First-principles data

| Crystal | Space group | Functional | ρλ product along the least favorable axis [×10⁻¹⁶ Ω m²] |
|---|---|---|---|
| tetragonal La₂Pt₃AuGe₄ | P-4m2 | DFT (r2SCAN) | 23.6 |
| YSc3Hf | Pmma | DFT (r2SCAN) | 90.8 |